First-principles data

Formula & Space group & System & expt. & Theory & Remark & Result \\
\hline
orthorhombic GePt$_2$Si & Pmc2$_1$, No. 26 & Ga$_{Si}$, site fraction 1/8 & - & PET-OMat-S (machine-learned potential) & - & energy of substitution -0.3 eV \\
monoclinic GeSeSnTe & Cm, No. 8 & - & - & PBEsol & without LO-TO splitting & maximum zone-center phonon frequency (no LO-TO splitting) 160 1/cm \\
In4Se3S & Pm & sheet, 1 layer & - & r2SCAN+D3(BJ) & - & E$_{form}$ -0.6 eV per atom \\
trigonal HfS$_4$Sn & P3m1, No. 156 & - & - & HSEsol & - & calculated maximum gap around the Fermi energy 1.772 eV; calculated energy gap between occupied and unoccupied states 1.772 eV \\
(100) orthorhombic CGe$_4$Si$_5$ surface & Imm2, No. 44 & film thickness 7.5 Å & - & PBEsol & - & E$_{surf}$ 1.1 J/m^2 \\
(11$\bar{2}$0) hexagonal Cr$_2$SbTe surface & P$\bar{6}$m2, No. 187 & film thickness 6.0 Å & - & PBEsol & - & E$_{surf}$ 1.0 J/m^2 \\
Ta6C5Si & C2/m & (100) surface, 9.7 Å film & - & PET-OMAD-S (machine-learned potential) & - & E$_{surf}$ 3.5 J/m^2 \\
tetragonal Al$_2$Ga$_2$PSb$_3$ & P$\bar{4}$m2, No. 115 & - & - & PBEsol & - & calculated band-gap energy 0.4 eV \\
CuPt-ordered As$_2$GaIn & - & Cd$_{Ga}$, site fraction 1/7 & - & PBE+D3(BJ) & doubtful: it includes the strain energy of another functional's geometry & energy of substitution 1.0 eV \\
(110) tetragonal Cl$_3$K$_2$Na surface & I4/mmm, No. 139 & film thickness 12.4 Å & - & LDA & doubtful: it includes the strain energy of another functional's geometry & E$_{surf}$ 0.2 J/m^2 \\
(10$\bar{1}$0) 6H-SZn surface & - & film thickness 7.8 Å & SZn (phase not stated): ionisation energy = 7.5 eV (photothreshold) & HSE06@PBE & - & ionization potential 5.9 eV \\
FeCo2 & P-3m1 & - & - & PBEsol & doubtful: it includes the strain energy of another functional's geometry & E$_{form}$ 0.1 eV per atom \\